Calculated properties

At the r2SCAN meta-GGA level, Si7C (space group P-43m) shows a mean phonon frequency (Si) of 350 cm-1 and a mean phonon frequency (C) of 537 cm-1. At the r2SCAN+U level, MgTiW(PO<sub>4</sub>)<sub>3</sub> (space group Cc, No. 9) shows a mean phonon frequency (Mg) of 241 cm-1, a mean phonon frequency (Ti) of 299 cm-1, a mean phonon frequency (W) of 177 cm-1, a mean phonon frequency (P) of 652 cm-1 and a mean phonon frequency (O) of 512 cm-1.